Computed values

According to DFT-PBEsol, Nb6Sn2As (space group P-62m, #189) has a C33 of 236.0 GPa, a C44 of 67.80 GPa, a ν_H of 0.335, an isotropic aggregate V_P of 5.362 km/s, a v_t (polycrystal) of 2.669 km/s and a θ_D from elastic constants of 339.0 K.